{"compound": "NiCo2RuSi8", "space_group": "C2/m", "system": "-0.5% (010) biaxial strain", "method": "SevenNet-0 (machine-learned potential)", "volume per atom [Å³ per atom]": 13.5}
{"compound": "rock-salt VC", "space_group": "Fm-3m", "system": "+2% biaxial strain in the (001) plane, other dimensions held", "method": "PET-OMat-S (machine-learned potential)", "remark": "without LO-TO splitting", "maximum zone-center phonon frequency (no LO-TO splitting) [cm⁻¹]": 553}
{"compound": "gallium phosphide (GaP)", "method": "PBE0", "calculated bandgap energy [eV]": 2.99, "experimental value": "band gap = 2.24 eV (sphalerite, 298 K)"}
{"compound": "ordered Sn0.25Ge0.25Si0.5O2", "space_group": "P3", "system": "+2.4% (0001) biaxial strain", "method": "r2SCAN", "lattice constant a [Å]": 5.317, "c-axis length [Å]": 9.084, "density ρ [g cm⁻³]": 2.804, "nearest-neighbor distance averaged over all atoms [Å]": 1.649, "distance from germanium to the closest atom in its first coordination shell [Å]": 1.719, "maximum first-shell bond length around germanium [Å]": 1.735}
{"compound": "Ga2Zn2Ca", "space_group": "P4/nmm", "method": "PBE", "density ρ [g cm⁻³]": 5.278, "nearest-neighbor distance averaged over all atoms [Å]": 2.673, "lattice constant a [Å]": 4.197, "c-axis length [Å]": 11.08, "average distance from the Ca site to its 16 nearest neighbors [Å]": 3.346}
{"compound": "Sn2OF2", "space_group": "C2/m", "method": "LDA", "hole eff. mass (directional harmonic avg.) [m_e]": 0.649}
{"compound": "ordered AlP0.5Sb0.5", "space_group": "R3m", "method": "GW (G0W0 from PBE)", "calculated direct band gap [eV]": 1.235}
{"compound": "A15 Mo3Ga", "space_group": "Pm-3n", "system": "-1% biaxial strain in the (001) plane", "method": "PBE", "D(E) averaged from about 0.2 eV below to about 0.2 eV above EF [states/eV per atom]": 0.461, "strain energy [meV per atom]": 5.031, "mean in-plane stress σ∥ (positive = tensile) [GPa]": -5.032}
{"compound": "In3Ag2Au3Pd4", "space_group": "P-3m1", "system": "under 3 GPa pressure", "method": "SCAN", "D(E) averaged from about 0.4 eV below to about 0.4 eV above EF [states/eV per atom]": 0.319}
{"compound": "MnBa3O5", "space_group": "I4/mcm", "method": "PBE+U", "lattice constant a [Å]": 7.289, "c-axis length [Å]": 12.02}
{"compound": "Al2Nb3Ti3C4", "space_group": "P-3m1", "method": "SevenNet-l3i5 (machine-learned potential)", "bulk modulus K [GPa]": 180}
{"compound": "ScAgF4", "space_group": "R-3m", "method": "PBE", "C33 [GPa]": 107.5, "C44 [GPa]": 29.58}